First-principles data

Formula & Symmetry & System & Functional & Density of states N(E) averaged over approximately E$_F$ ± 0.4 eV [states/eV per atom] \\
\hline
UMoC$_2$ & Pnma & - & HISS & 0.438 \\
TiMoAuAl & Pmmm & Nb substituting for Ti, 1 in 8 & r²SCAN & 0.564 \\